First-principles data

| Compound | System | Functional | Remark | Result |
|---|---|---|---|---|
| α-cristobalite SiO2(101) with 4.9 single silanols per nm² | reaction O-GaMe2* + H2O → O-GaMe(OH)* + CH4 (co-reactant's ligand exchange; following O-H* + GaMe3 → O-GaMe2* + CH4; the grafted Ga is bonded to one O and one OH of the surface), 1.63 nm² cell | ωB97M-V//r²SCAN+rVV10 | r2SCAN+rVV10 missed its lab check on barriers | activation barrier (from the adsorbed state) 1.44 eV; transition-state energy (relative to the separated reactants) 0.61 eV; reverse barrier (from the adsorbed products) 1.28 eV |
| H-terminated Si(100)-(2×1), one H per surface dimer atom | reaction Si-H* + HfCpCl3 → Si-HfCl3* + CpH (HfCpCl3 = trichloro(cyclopentadienyl)hafnium), surface cell area 1.18 nm² | r²SCAN+rVV10 | this method missed its lab check on barriers; the saddle may be that of another motion | activation barrier (from the adsorbed state) 2.01 eV; transition-state energy (relative to the separated reactants) 1.54 eV |
| Si0.5Ge0.5(100) with each Si–Ge dimer capped by OH at Si and H at Ge, alternating sides along the row | etch step (*Ge)(*GeH)(*Si)Si(OH) + HF(g) → (*GeH)(*Si)SiF(OH) + *GeH (HF breaking the Si-Ge back bond), initial d(Si–O) = 1.66 Å, d(Si–Si) = 2.36 Å, d(Si–Ge) = 2.39 and 2.47 Å at the reacting Si, 2.39 Å bond cleaved, 1.22 nm² supercell | rev-vdW-DF2//r²SCAN+rVV10 | r2SCAN+rVV10 missed its lab check on barriers; one random arrangement of the alloy | activation barrier (from the adsorbed state) 1.61 eV; transition-state energy (relative to the separated reactants) 0.93 eV; reverse barrier 1.55 eV |